Task: estimate the MACE-MPA-0 (machine-learned potential) result for CoVGe (Pnma) (-2.4% biaxial strain in the (001) plane, other dimensions held).
Answer: E_strained − E_unstrained 18.32 meV/atom and average in-plane stress (tensile positive) -10.09 GPa

Task: estimate the vdW-DF3-opt1 result for AuPt2La6 (P-31m).
Answer: frequency of the lowest Γ-point optical mode (negative values denote imaginary frequencies) 22.88 1/cm

Q: What does PBEsol give for CsVF6 (F-43m)?
A: The calculated minimum vertical band gap is 3.452 eV.

Task: estimate the HSE06 result for SnIn2Au4Ca (R-3m).
Answer: volume 22 Å^3/atom